Simulation summary

r2SCAN ΔSCF on r2SCAN+rVV10 geometries predicts that a surface Hf atom (bonded to 6 O, and to F of the adsorbate; 3.1 Å below the adsorbate-free surface's top heavy atom) beside intact adsorbed XeF2 on amorphous HfO2 with 6.7 OH per nm² (coverage 0.84 per nm²) (remark: its lab check passed, but had no case like this; one small patch, and a learned potential made the glass; its calibration, in a metal, may not carry over; at best metastable, as a reacted form is lower; less sure for a transition metal in a compound) has an E$_{B}$(Hf 4f7/2) (adsorbate-free surface E$_{vac}$ = 0, calibrated to one experimental line) of 20.95 eV.